First-principles data

Compound & Case & Theory & Remark & ε(0/-1) − E$_{VBM}$, a-La$_{2}$O$_{3}$ [eV] \\
\hline
F-decorated O vacancy near the interface of amorphous La$_{2}$O$_{3}$ on amorphous SiO$_{2}$ & 0.3 Å from interface 1 on the amorphous SiO$_{2}$ side & HSE06 & one site in one model; a metastable level; includes a wider rearrangement of the stack; its depth differs with its charge; this method missed its lab check & 2.87 \\